Calculated properties

| Crystal | System | Method | Remark | ⁶⁷Zn NMR quadrupolar coupling parameter C_Q [MHz] |
|---|---|---|---|---|
| InGaZnO4 with an amorphous structure | Zn atom (bonded to 4 O; 2.62 Å from the defect) at interstitial H (charge +1; as a hydroxyl; nearest metals Ga at 2.5 Å, Zn at 2.6 Å, Zn at 2.7 Å, In at 2.7 Å and Zn at 3.1 Å) | LAK on r2SCAN geometries | such values missed their lab check; a learned potential made the glass | 30.5 |